Calculated properties

BiSc3S6 (P21/m); r2SCAN+rVV10; LTC in the direction of easiest heat flow at 300 K from the phonon Boltzmann equation at the r2SCAN level: 2.77 W/mK
Zn4Se3S (R3m); r²SCAN; LTC in the direction of easiest heat flow at 300 K from the phonon Boltzmann equation at the r2SCAN level: 15.89 W/mK
Ge(TeO3)2 (P2_1/c); r²SCAN; LTC in the direction of easiest heat flow at 300 K from the phonon Boltzmann equation at the r2SCAN level: 11.27 W/mK
Sr2Hf7O16 (R-3); r²SCAN; LTC in the direction of easiest heat flow at 300 K from the phonon Boltzmann equation at the r2SCAN level: 6.63 W/mK
MgSnN2 (Pna21); r2SCAN+rVV10; LTC in the direction of easiest heat flow at 300 K from the phonon Boltzmann equation at the r2SCAN level: 48.20 W/mK
MgZnS2 (Pna2_1), temperature: 300, grain: 20; r²SCAN; LTC in the direction of easiest heat flow at 300 K from the phonon Boltzmann equation at the r2SCAN level: 13.74 W/mK; isotropic average of the lattice thermal conductivity tensor at 300 K without isotopic disorder (phonon Boltzmann equation, r2SCAN meta-GGA): 13.02 W/mK; fractional four-phonon contribution to the inverse lifetime of heat-carrying phonons at 300 K from Boltzmann transport theory at the r2SCAN level: 8.4 %; Λ_50 at 300 K (phonon BTE, r2SCAN): 182.7 nm; lattice thermal conductivity along the a axis at 300 K from the Boltzmann transport equation with r2SCAN: 11.72 W/mK; phonon thermal conductivity along b at 300 K from r²SCAN Boltzmann transport calculations: 12.36 W/mK
Zn2SiSe4 (I-42m), temperature: 300, grain: 20; r2SCAN+rVV10; LTC in the direction of easiest heat flow at 300 K from the phonon Boltzmann equation at the r2SCAN level: 10.01 W/mK; isotropic average of the lattice thermal conductivity tensor at 300 K without isotopic disorder (phonon Boltzmann equation, r2SCAN meta-GGA): 7.93 W/mK; fractional four-phonon contribution to the inverse lifetime of heat-carrying phonons at 300 K from Boltzmann transport theory at the r2SCAN level: 9.0 %; Λ_50 at 300 K (phonon BTE, r2SCAN): 90.0 nm; lattice thermal conductivity along the a axis at 300 K from the Boltzmann transport equation with r2SCAN: 6.53 W/mK; phonon thermal conductivity along b at 300 K from r²SCAN Boltzmann transport calculations: 6.53 W/mK
AgCuZnSiTe4 (I-4), temperature: 300; r2SCAN+rVV10; LTC in the direction of easiest heat flow at 300 K from the phonon Boltzmann equation at the r2SCAN level: 3.41 W/mK; isotropic average of the lattice thermal conductivity tensor at 300 K without isotopic disorder (phonon Boltzmann equation, r2SCAN meta-GGA): 3.34 W/mK; fractional four-phonon contribution to the inverse lifetime of heat-carrying phonons at 300 K from Boltzmann transport theory at the r2SCAN level: 20.0 %; Λ_50 at 300 K (phonon BTE, r2SCAN): 97.0 nm; lattice thermal conductivity along the a axis at 300 K from the Boltzmann transport equation with r2SCAN: 3.41 W/mK; phonon thermal conductivity along b at 300 K from r²SCAN Boltzmann transport calculations: 3.41 W/mK
MgBe2Te3 (Cc), temperature: 300, grain: 1; r2SCAN+rVV10; LTC in the direction of easiest heat flow at 300 K from the phonon Boltzmann equation at the r2SCAN level: 16.02 W/mK; isotropic average of the lattice thermal conductivity tensor at 300 K without isotopic disorder (phonon Boltzmann equation, r2SCAN meta-GGA): 17.55 W/mK; fractional four-phonon contribution to the inverse lifetime of heat-carrying phonons at 300 K from Boltzmann transport theory at the r2SCAN level: 10.0 %; Λ_50 at 300 K (phonon BTE, r2SCAN): 127.4 nm; lattice thermal conductivity along the a axis at 300 K from the Boltzmann transport equation with r2SCAN: 16.01 W/mK; phonon thermal conductivity along b at 300 K from r²SCAN Boltzmann transport calculations: 14.65 W/mK
clinopyroxene NaScGe2O6; r²SCAN; LTC in the direction of easiest heat flow at 300 K from the phonon Boltzmann equation at the r2SCAN level: 3.99 W/mK
Nd2PbO (I-42d), temperature: 300, grain: 20; r²SCAN (remark: without scattering by electrons); LTC in the direction of easiest heat flow at 300 K from the phonon Boltzmann equation at the r2SCAN level: 0.90 W/mK; isotropic average of the lattice thermal conductivity tensor at 300 K without isotopic disorder (phonon Boltzmann equation, r2SCAN meta-GGA): 0.81 W/mK; lattice thermal conductivity along the a axis at 300 K from the Boltzmann transport equation with r2SCAN: 0.90 W/mK; phonon thermal conductivity along b at 300 K from r²SCAN Boltzmann transport calculations: 0.90 W/mK; c-axis κ_lat at 300 K from first-principles Boltzmann transport (r²SCAN): 0.64 W/mK
CaCd3O4 (Imm2); r²SCAN; LTC in the direction of easiest heat flow at 300 K from the phonon Boltzmann equation at the r2SCAN level: 15.73 W/mK
In4GeS4 (Pa-3); r2SCAN+rVV10; LTC in the direction of easiest heat flow at 300 K from the phonon Boltzmann equation at the r2SCAN level: 3.90 W/mK
Na2Sn(C2O4)2 (C2/c); r²SCAN; LTC in the direction of easiest heat flow at 300 K from the phonon Boltzmann equation at the r2SCAN level: 1.07 W/mK
ZnBeTe2 (I-42d), temperature: 300; r2SCAN+rVV10; LTC in the direction of easiest heat flow at 300 K from the phonon Boltzmann equation at the r2SCAN level: 17.11 W/mK; isotropic average of the lattice thermal conductivity tensor at 300 K without isotopic disorder (phonon Boltzmann equation, r2SCAN meta-GGA): 17.69 W/mK; fractional four-phonon contribution to the inverse lifetime of heat-carrying phonons at 300 K from Boltzmann transport theory at the r2SCAN level: 9.8 %; Λ_50 at 300 K (phonon BTE, r2SCAN): 201.8 nm; lattice thermal conductivity along the a axis at 300 K from the Boltzmann transport equation with r2SCAN: 17.11 W/mK; phonon thermal conductivity along b at 300 K from r²SCAN Boltzmann transport calculations: 17.11 W/mK
AgBe2GaTe4 (I-42m); r2SCAN+rVV10; LTC in the direction of easiest heat flow at 300 K from the phonon Boltzmann equation at the r2SCAN level: 7.60 W/mK